Computed values

Within r2SCAN+U, Ga2 Ni2 O5 (Pmma) is found to have a formation energy of -1.77 eV atom⁻¹.

Within r2SCAN meta-GGA, Ga1 Nb1 O6 Ru1 (P312) is found to have a highest magnetic moment on any atom of 1.07 μ_B and a Js of 0.00 T.

Within r2SCAN+rVV10, As1 F3 Mn1 Pt2 (P-1) (remark: the magnetic order is undecided) is found to have a highest magnetic moment on any atom of 3.49 μ_B, a Js of 0.43 T, a spin polarization ratio at the Fermi energy (absolute value) of 20 % and an energy of the lowest non-ferromagnetic order relative to the ferromagnetic state of 0.0 meV per magnetic atom.

Within r2SCAN+rVV10, Be1 Cu1 Li1 O4 Si1 (I-4) is found to have an elastic shear modulus of 72 GPa and a Young's modulus of 184 GPa.

Ca1 La3 Mn2 Nb1 O12 Ti1 (P1) was studied in r2SCAN+U, where its K0 equals 153 GPa.

Within r2SCAN meta-GGA, Ag1 Cu2 Mg1 (R-3) is found to have a cell volume per atom of 15.0 Å^3/atom.

BaAcTiS4 (P4/nmm) was studied in HSE06 hybrid DFT, where its theoretical smallest valence-to-conduction band separation at the same k-point equals 1.99 eV, its volumetric mass density equals 4.80 g/cm^3 and its energy relative to competing phases equals 35 meV per atom.

Co1 S6 Ta2 (C2/m) was studied in r2SCAN+rVV10, where its volumetric mass density equals 6.05 g/cm^3, its energy relative to competing phases equals 3 meV per atom, its E_coh equals 5.43 eV atom⁻¹ and its density of states at the Fermi level equals 0.17 per eV per atom.

Al1 Ca3 Sb3 (Pnma) was studied in HSE06 hybrid DFT, where its theoretical energy band gap equals 0.75 eV. Measurements on Al1 Ca3 Sb3 (Pnma) find a band gap of 0.65 eV.

Within r2SCAN+U, Fe2 O7 V2 (Fdd2) is found to have a cell volume per atom of 13.1 Å^3/atom.

As1 Cs1 Mn4 Te3(113) surface (Amm2) was studied in r2SCAN+rVV10, where its surface energy σ equals 0.44 J m⁻².

Ag3 Bi2 Cs3 (R-3m) was studied in r2SCAN meta-GGA, where its volumetric mass density equals 6.07 g/cm^3, its energy relative to competing phases equals 2 meV per atom and its E_coh equals 2.25 eV atom⁻¹.

La2 Ni17(0001) surface (R-3m) was studied in r2SCAN meta-GGA, where its surface energy σ equals 1.96 J m⁻².

Within r2SCAN meta-GGA, Ir3 Ru1 (P6_3/mmc) is found to have a theoretical energy band gap of 0.00 eV.

Within r2SCAN meta-GGA, Al2 Mg1 N4 Si1(230) surface (Pc) (remark: may be polar) is found to have a surface energy σ of 2.24 J m⁻².

Mg1 Mo3 N6 V1(11-22) surface (P-6c2) was studied in DFT (PBEsol), where its WF equals 4.50 eV.

Bi1 Zn1 Zr1 (P4/nmm) (no spin) was studied in r2SCAN+rVV10, where its cell volume per atom equals 22.6 Å^3/atom.

Al2 Mn1 Se5 V1 (Pm) was studied in r2SCAN meta-GGA, where its formation energy equals -0.99 eV atom⁻¹.

Within r2SCAN meta-GGA, Ga1 Lu1 O1 (Pc) is found to have a formation energy of -2.29 eV atom⁻¹.

Within r2SCAN+U, ScCrF5 (Imma) (remark: the magnetic order is undecided) is found to have a highest magnetic moment on any atom of 3.02 μ_B, a Js of 0.37 T and an energy of the lowest non-ferromagnetic order relative to the ferromagnetic state of 0.0 meV per magnetic atom.

Within r2SCAN+rVV10, N1 P1 Te1 (Pca2_1) is found to have a cell volume per atom of 18.8 Å^3/atom.

F6 S2 Sb1 (P2_1/c) was studied in HSE06 hybrid DFT, where its theoretical smallest valence-to-conduction band separation at the same k-point equals 3.19 eV.

HfOs (Pm-3m) was studied in SCAN, where its volumetric mass density equals 18.38 g/cm^3 and its density of states at the Fermi level equals 0.14 per eV per atom.

Within r2SCAN meta-GGA, MgSc3GeN5 (Cm) is found to have a theoretical energy band gap of 1.20 eV.